DFT results

NbTiGe [I4/mmm] | MACE-MPA-0 (machine-learned potential) | Voigt–Reuss–Hill shear modulus: 69.49 GPa | Young's modulus (Voigt–Reuss–Hill average): 183.2 GPa | elastic modulus C11: 204.5 GPa | elastic modulus C12: 155.5 GPa | elastic modulus C13: 120.1 GPa | elastic modulus C33: 326.4 GPa
B3 Ga1 Ti2 [Imm2, #44] | PET-OMat-S (machine-learned potential) | Voigt–Reuss–Hill shear modulus: 85.80 GPa | Young's modulus (Voigt–Reuss–Hill average): 222.9 GPa | highest zone-center phonon frequency of the computed cell: 835.1 cm^-1 | Hill-averaged Poisson ratio: 0.299 | speed of sound (longitudinal, polycrystalline): 7.583 km/s | S-wave velocity of the polycrystalline material: 4.062 km/s
CdGaAsSe [R3m] | GGA-PBEsol | Voigt–Reuss–Hill shear modulus: 26.71 GPa | Young's modulus (Voigt–Reuss–Hill average): 69.78 GPa | elastic modulus C11: 96.95 GPa | elastic modulus C12: 38.53 GPa | elastic modulus C13: 37.69 GPa | elastic modulus C33: 119.9 GPa
Ga1 Si3 W2 [P4mm, #99] | PET-OMat-S (machine-learned potential) | Voigt–Reuss–Hill shear modulus: 129.5 GPa | Young's modulus (Voigt–Reuss–Hill average): 317.8 GPa | elastic modulus C11: 297.6 GPa | elastic modulus C12: 170.4 GPa | elastic modulus C13: 111.8 GPa | elastic modulus C33: 361.8 GPa
KZn2AlS4 [I-42m] | GGA-PBEsol | Voigt–Reuss–Hill shear modulus: 13.25 GPa | Young's modulus (Voigt–Reuss–Hill average): 36.47 GPa | elastic modulus C11: 93.63 GPa | elastic modulus C12: 57.19 GPa | elastic modulus C13: 48.82 GPa
AuAsO4 [I-4] | MACE-MPA-0 (machine-learned potential) | Voigt–Reuss–Hill shear modulus: 28.17 GPa | Young's modulus (Voigt–Reuss–Hill average): 67.18 GPa | elastic modulus C11: 132.7 GPa | elastic modulus C12: -31.17 GPa | elastic modulus C13: 23.91 GPa | elastic modulus C33: 42.55 GPa
HfZrSnSe6 [P312] | rVV10 | Voigt–Reuss–Hill shear modulus: 16.45 GPa | Young's modulus (Voigt–Reuss–Hill average): 42.59 GPa | elastic modulus C11: 86.10 GPa | elastic modulus C12: 28.02 GPa | elastic modulus C13: 19.19 GPa | elastic modulus C33: 36.65 GPa
Pb2SnSTe2 [P-3m1] | PET-OMat-S (machine-learned potential) | Voigt–Reuss–Hill shear modulus: 20.93 GPa | Young's modulus (Voigt–Reuss–Hill average): 53.80 GPa | elastic modulus C11: 68.54 GPa | elastic modulus C12: 23.88 GPa | elastic modulus C13: 33.67 GPa | elastic modulus C33: 56.11 GPa
Ge3C [R3m] | PET-OMAD-S (machine-learned potential) | Voigt–Reuss–Hill shear modulus: 50.96 GPa | Young's modulus (Voigt–Reuss–Hill average): 129.7 GPa | elastic modulus C11: 152.2 GPa | elastic modulus C12: 53.99 GPa | elastic modulus C13: 60.56 GPa | elastic modulus C33: 212.5 GPa
Ca2 O7 P2 [C2/m, #12] | MACE-MPA-0 (machine-learned potential) | Voigt–Reuss–Hill shear modulus: 44.10 GPa | Young's modulus (Voigt–Reuss–Hill average): 113.4 GPa | Hill-averaged Poisson ratio: 0.286 | speed of sound (longitudinal, polycrystalline): 7.190 km/s | S-wave velocity of the polycrystalline material: 3.937 km/s | Debye temperature (elastic): 549.1 K
Cs2CaCd2S4 [C2/m] | MACE-MPA-0 (machine-learned potential) | Voigt–Reuss–Hill shear modulus: 13.64 GPa | Young's modulus (Voigt–Reuss–Hill average): 34.39 GPa | Hill-averaged Poisson ratio: 0.261 | speed of sound (longitudinal, polycrystalline): 3.239 km/s | S-wave velocity of the polycrystalline material: 1.843 km/s | Debye temperature (elastic): 195.7 K
Ag2 As1 Ba1 Ca1 P1 [C2/m, #12] | PET-MAD-S 1.6 (machine-learned potential) | Voigt–Reuss–Hill shear modulus: 32.91 GPa | Young's modulus (Voigt–Reuss–Hill average): 82.62 GPa | highest zone-center phonon frequency of the computed cell: 258.9 cm^-1 | mixing energy relative to BaCaAg2As2 and BaCaAg2P2 in the P-3m1 structure: 1.769 meV atom⁻¹ | Hill-averaged Poisson ratio: 0.255 | speed of sound (longitudinal, polycrystalline): 4.182 km/s